First-principles data

| Crystal | Symmetry | Method | Remark | E_f [eV per atom] | experiment |
|---|---|---|---|---|---|
| BaSrCd2Zn2 | P-3m1 | WC | - | -0.22 | - |
| YN | P63/mmc | LAK | doubtful: it includes the strain energy of another functional's geometry | -1.83 | YN (Fm-3m): formation enthalpy = -301 kJ/mol (298 K) |
| ZnHgSn2As4 | I-4 | HSE06 | - | -0.17 | - |
| RuRhAu2 | I-4m2 | LDA | - | 0.35 | - |
| Li2IrIn | F-43m | SevenNet-l3i5 (machine-learned potential) | - | -0.29 | - |
| chalcopyrite AgAlTe2 | - | MS2 | doubtful: it includes the strain energy of another functional's geometry | -0.35 | - |
| WRuPtNi | I-4m2 | PBEsol | - | -0.17 | - |
| InS | Fm-3m | PET-OMat-S (machine-learned potential) | doubtful: it includes the strain energy of another functional's geometry | -0.40 | InS (Pnnm): formation enthalpy = -32 kcal/mol (298 K) |
| MgY2SiO6 | R-3 | HSE06 | - | -3.28 | - |
| Ba2SrCaS4 | P2/m | r2SCAN+SOC | - | -2.43 | - |
| Sr4GeSn | R-3m | PET-OMAD-S (machine-learned potential) | - | -0.57 | - |
| Ni6Cu2C | Fm-3m | r2SCAN | - | 0.04 | - |
| Ti3Zn6Si2Ge | C2/m | PET-MAD-S 1.6 (machine-learned potential) | - | -0.35 | - |
| SrMg2P2 | I4/mmm | SOGGA11 | - | -1.05 | - |
| Ag2ScInBr6 | R3 | optPBE-vdW | - | -1.20 | - |
| Sc4In2GaN7 | R3m | r2SCAN | - | -1.23 | - |
| TlCdInBr6 | P312 | optB88-vdW | - | -1.11 | - |
| Cd3STeSe | Cm | PBEsol+D3(BJ) | doubtful: it includes the strain energy of another functional's geometry | -0.44 | - |
| CaAl2Si2O8 | P-3 | AM05 | - | -2.89 | CaAl2Si2O8 (anorthite, P-1): formation enthalpy = -4215.6 kJ/mol, or -3.3609 eV/atom (298 K) |
| Nd2CuO4-type La2PdO4 | - | r2SCAN | - | -2.82 | - |
| Nb3W2Mo | Amm2 | PET-OMat-S (machine-learned potential) | - | -0.05 | - |
| YPb2BiO6 | C2/m | r2SCAN | - | -1.80 | - |
| SrZrSi2O7 | C2 | optB88-vdW | doubtful: it includes the strain energy of another functional's geometry | -3.28 | - |
| LuInF4 | C2/c | rMS-RPBEl | doubtful: it includes the strain energy of another functional's geometry | -3.02 | - |
| InAlBP3 | Cm | PBEsol+D3 | - | -0.25 | - |
| Ba2GeS4 | P2_1/m | HSE06 | - | -1.64 | - |
| Ta2CO | P3m1 | LDA | - | -1.01 | - |
| Sr6SnS8 | Fm-3m | PET-MAD-S 1.6 (machine-learned potential) | - | -2.10 | - |
| InGa3P2Sb2 | Pm | PBEsol+D3(BJ) | doubtful: it includes the strain energy of another functional's geometry | -0.09 | - |
| YIrPO | P4/nmm | SevenNet-l3i5 (machine-learned potential) | - | -1.73 | - |
| Ca4Cl3FAt4 | I-42m | r2SCAN+rVV10+SOC | - | -2.22 | - |
| SnSi13 | R3m | PBEsol | - | 0.05 | - |